Computed values

compound & space group & functional & Ge 4s PDOS per atom integrated over occupied states & occupied Ge 4s band center relative to the valence band maximum [eV] & Ge 4p PDOS per atom integrated over occupied states & occupied Ge 4p band center relative to the valence band maximum [eV] & O 2p PDOS per atom integrated over occupied states & occupied O 2p band center relative to the valence band maximum [eV] \\
\hline
orthorhombic inverse perovskite Ca3GeO & Pnma & r2SCAN & 1.7 & -7.74 & 4.5 & -1.48 & 5.4 & -4.97 \\